With rigid-ion Morse (force field), we obtain for orthorhombic MgO$_{2}$Zn [Pmmn] (at 8 GPa) a volume per atom of 9 Å^3/atom.
With PBEsol, we obtain for tetragonal LaNiSb$_{2}$ [P4/nmm] (+0.5% biaxial strain in the (110) plane) a density of states within about 0.2 eV of the Fermi energy of 0.674 states/eV per atom, an elastic strain energy of 0.493 meV/atom and a mean in-plane normal stress in the tension-positive convention of 0.642 GPa.
With r2SCAN, we obtain for tetragonal Ca$_{2}$SSe [P-4m2] a volume per atom of 33 Å^3/atom.
Calculations on rhombohedral AlAsPSc [R3m] (-0.5% biaxial strain in the (11-20) plane) with B1WC yield a calculated E$_{gap}$ of 1.7 eV.
With r2SCAN, we obtain for cubic Ag$_{5}$Ca [F-43m] (remark: without LO-TO splitting) a top zone-centre optical mode of 238 cm⁻¹.
Calculations on Na3LiH4Se4 [P1] with TASK (remark: doubtful) yield a m$_{h}$* (harmonic average over directions) of 1.718 m0.
With LDA, we obtain for orthorhombic MgSe$_{3}$TeZn$_{3}$ [Pmm2] a formation energy from the elements of -0.7 eV per atom.
With PET-OMat-S (machine-learned potential), we obtain for Rh2O3(II)-type diindium trioxide (-3% biaxial strain in the (010) plane) a softest optical mode frequency at q = 0 (negative if unstable) of 92.50 cm⁻¹.
With r2SCAN, we obtain for orthorhombic S$_{2}$Se$_{3}$Sn$_{5}$ [Immm] a volume per atom of 26 Å^3/atom.
With HSE12s, we obtain for tetragonal AuLiNi$_{6}$Pt$_{4}$ [I4/mmm] (on the lattice of Pt4Pd6LiAu) a density of states within about 0.4 eV of the Fermi energy of 0.373 states/eV per atom, an electron spin polarization in an energy window around E$_{F}$ of -23.83 % and a maximum local spin moment of 1.630 μB.
With PBEsol, we obtain for Cs2SnBrCl3I2 [Fmm2] (+3% biaxial strain in the (100) plane, other dimensions held) an elastic strain energy of 4.587 meV/atom and a mean in-plane normal stress in the tension-positive convention of 0.625 GPa.
Calculations on Ti2TaSi3 [Pmmm] with HSE06 yield a density of states within about 0.2 eV of the Fermi energy of 0.458 states/eV per atom.